{"compound": "α-UOF4", "method": "r2SCAN meta-GGA", "strongest Raman line [cm-1]": 907, "strongest Raman line percent of area": 15, "strongest Raman line efficiency [×10⁻⁹ per cm per sr]": 56, "total Raman efficiency [×10⁻⁹ per cm per sr]": 370, "mean electronic permittivity": 2.57}
{"compound": "YScV2O8", "space_group": "I-4m2, tetragonal", "method": "r2SCAN meta-GGA", "strongest Raman line [cm-1]": 368, "strongest Raman line percent of area": 24, "strongest Raman line efficiency [×10⁻⁹ per cm per sr]": 350, "total Raman efficiency [×10⁻⁹ per cm per sr]": 1500, "mean electronic permittivity": 4.31}